crystal  case  method  Cu–O(H) bond length (avg.) [Å]  mean Cu–O(aqua) distance [Å]  mean number of H-bonds donated by the solute to the outer waters  avg. no. of H-bonds accepted from outer H₂O
[Cu(OH)₂(H₂O)₃](aq)  square pyramidal, doublet  B3LYP-D4/C-PCM with 12 explicit outer waters  1.936  2.187  7.5  5.5